Simulation summary

Si interstitial defect near the interface between SiO2 and the underlying Si3N4, 2.3 Å into amorphous Si3N4 from interface 1, bonded to 2 N at charge +2 and to 1 N + 3 Si at charge -2; TASK (remark: one site in one model; includes a wider rearrangement of the stack; the defect moves or rebonds away from this site; not converged with the cell's size; the same calculation in HSE06 missed its lab check); -1/-2 trap level above the valence band edge of amorphous Si3N4: 3.09 eV